a Si dangling bond (backed by two N and one O) with added Br near the interface of Si4O5N2 on Si(001), 4.1 Å into the amorphous Si4O5N2 from interface 1
functional: r²SCAN
remark: one site in one model; the site was built around H, so may be tight; a lower structure may be missing; not checked against measurements
E_bind of Br (isolated-atom reference, positive = stable against loss of the atom), same charge 0 with and without the atom: 1.46 eV
E_bind (isolated Br atom reference, EF = E_VBM(Si), > 0 if bound): 1.46 eV
energy gained on binding a free bromine atom when the Fermi level lies at silicon mid-gap: 1.46 eV
binding energy referenced to a single Br atom in vacuum (n-type limit with EF at the Si CBM, positive for exothermic binding): 1.46 eV

threefold-coordinated Ge site (two Ge neighbors, one O neighbor) with Br added to its dangling bond near the GeO2/Ge(001) boundary, distance from interface 1 into the Ge: 0.8 Å
functional: HISS
remark: one site in one model; the site was built around H, so may be tight; a lower structure may be missing; not checked against measurements
E_bind of Br (isolated-atom reference, positive = stable against loss of the atom), same charge 0 with and without the atom: 1.95 eV
E_bind (isolated Br atom reference, EF = E_VBM(Ge), > 0 if bound): 1.88 eV
energy gained on binding a free bromine atom when the Fermi level lies at germanium mid-gap: 1.95 eV
binding energy referenced to a single Br atom in vacuum (n-type limit with EF at the Ge CBM, positive for exothermic binding): 1.54 eV